Calculated properties

When an In atom (bonded to 5 O; to 6 O without the defect; 2.59 Å from the defect) at an O vacancy holding one H (charge +1; as H on metal; the missing O was bonded to 4 In; nearest metals In at 2.2 Å, In at 2.4 Å, In at 2.6 Å, In at 2.7 Å and Ga at 2.9 Å) in indium gallium oxide (amorphous, 3 In per 1 Ga) is calculated with HSE06 on r2SCAN geometries (remark: such values missed their lab check, which had only other elements; a learned potential made the glass), the QCC C_Q for In-115 is 174 MHz.
We ran hybrid DFT (HSE06) on a Si dangling bond (backed by three Si, a centre of the Pb family) with added OH near the interface of SiO₂ on Si(001), model 3 (0.9 Å from interface 1 on the Si side) (remark: one site in one model; the passivant also bonds to other atoms; its rebonding leaves an atom further out short of a bond; its depth differs with its charge) and found that its total spin magnetisation in charge state +2 is 0.00 μ_B.
When the gas-phase dissociative electron attachment e⁻ + ZrF4(CO) → ZrF4⁻ + CO is calculated with CCSD(T)//ωB97X-D3(BJ) (remark: not checked against measurements), the thermodynamic energy threshold E_thr at 0 K is -0.27 eV.
We ran B3LYP-D4/C-PCM on the first intermediate in the aqueous oxidation of the Si-Si bond of SiHF2-SiH3 (a cluster model of silicon) by H2O2 with F⁻ (3 further explicit waters, etchant at 1 mol/L, its parts already together, multistep oxidation; at this point: adduct) and found that its Si(central)–Si(leaving) bond length is 2.353 Å, its d(Si–O) of the new bond is 2.003 Å and its ∠(new bond, bond to LG) is 86 deg.
We ran G0W0@ωB97X-D3(BJ)//ωB97X-D3(BJ) on gaseous BeCl2 (name: beryllium dichloride) and found that its BE of occupied level 1 (levels counted from the highest, degeneracies grouped) is 12.4 eV.
We ran one-shot HSE06 on r2SCAN+rVV10 orbitals and geometries on a vacuum-separated Hf₀.₅Zr₀.₅O₂ (1̄11) slab containing 6 cation layers and constructed from the monoclinic structure (space group P21/c) (Hf and Zr in alternate planes, bare, doped with 1 Y for Hf and 1 interstitial H per 44 Å² cell, dopants in the second cation layer) (remark: not checked against measurements) and found that its energy of solution with bixbyite Y₂O₃ and H₂O as reactants and monoclinic HfO₂ as product is 0.260 eV per Y.
We ran harmonic transition-state theory on RPBE//rev-vdW-DF2 on the reaction HCOOH* → COOH* + H* on Ru(10-15) precovered with 0.6 cymene per nm² (1.69 nm² cell, cymene: p-cymene) (remark: the search may have missed a lower arrangement of the layer) and found that its log10 of the reverse reaction rate per site in s⁻¹ at unit coverages and 300 °C is 4.5.
We ran r2SCAN+rVV10//rev-vdW-DF2 on the reaction Rh(MeCp)(chd)* → Rh(cyclo[CH2CHCHCHCHCH])(MeCp)* + H* on Rh(211) precovered with 7.3 CO per nm² (1.78 nm² cell, chd: 1,3-cyclohexadiene) (remark: the same calculation in rev-vdW-DF2 missed its lab check on clean surfaces' barriers; the barrier may be too low, as DFT didn't follow the whole path; the slab's lower magnetic state isn't used; the clean surface's value is doubtful) and found that its change in transition-state energy from the clean surface, with both energies relative to the gas is 1.44 eV.
When the W2N (fcc metal with ordered N in half of its octahedral holes)(001) / hcp Ru(0001) junction (from bottom to top, interface supercell of 5:15 surface cells, strain no more than 1.8%, close-packed rows 4° off those of the crystal before) is calculated with PBEsol + Landauer transport (remark: the same calculation in r2SCAN missed its lab check on sharp joins of pure metals; an idealized interface; may not be converged), the specific resistance is 1.69 fΩ m², the ⟨R⟩ for electrons incident from the bottom W₂N is 48.7 %, the average probability that an electron coming from the upper Ru is reflected is 77.9 % and the conductance per area from the Landauer formula is 0.3744 ×10¹⁵ S/m².
When a surface Zr atom (bonded to 5 O, and to O of the adsorbate; 1.2 Å below the adsorbate-free surface's top heavy atom) beside intact adsorbed CF3COOH on surface-hydroxylated m-ZrO₂(1̄11) (4.5 OH_br/nm²) (surface coverage 0.75 nm⁻²) is calculated with PBEsol ΔSCF on r2SCAN+rVV10 geometries (remark: its lab check passed, but had no case like this; its calibration, in a metal, may not carry over; at best metastable, as a reacted form is lower; a bond of the surface opens; less sure for a transition metal in a compound), the Zr 3d5/2 binding energy (referenced to the vacuum level of the adsorbate-free surface, calibrated to one measured line) is 186.10 eV.
When gaseous Co(SiCl3) (name: (trichlorosilyl)cobalt) is calculated with G0W0@ωB97X-D3(BJ)//ωB97X-D3(BJ) (remark: not checked against measurements), the BE of occupied level 13 (levels counted from the highest, degeneracies grouped) is 13.1 eV, the BE of occupied level 14 (levels counted from the highest, degeneracies grouped) is 13.1 eV, the BE of occupied level 15 (levels counted from the highest, degeneracies grouped) is 13.8 eV, the BE of occupied level 16 (levels counted from the highest, degeneracies grouped) is 16.8 eV, the BE of occupied level 17 (levels counted from the highest, degeneracies grouped) is 24.5 eV and the BE of occupied level 18 (levels counted from the highest, degeneracies grouped) is 25.5 eV.
When a Zn atom (bonded to 4 O; 3.87 Å from the defect) at an O vacancy holding one H (charge +1; as H on metal; the missing O was bonded to 2 In, 1 Ga and 1 Zn; nearest metals Ga at 1.6 Å, Zn at 2.1 Å, In at 2.4 Å, In at 2.5 Å and Ga at 3.2 Å) in a-In–Ga–Zn–O with cation ratio In:Ga:Zn = 4:1:1 is calculated with DFT (r2SCAN) (remark: not checked against measurements; a learned potential made the glass; without the cell's charged background, about 0.2 eV higher per unit of positive charge; with the core hole its sign may differ), the ΔE_B(Zn 1s, initial state) with respect to the pristine-film Zn average is 0.22 eV and the defect-induced initial-state shift in the Zn 1s binding energy of the same atom is -0.01 eV.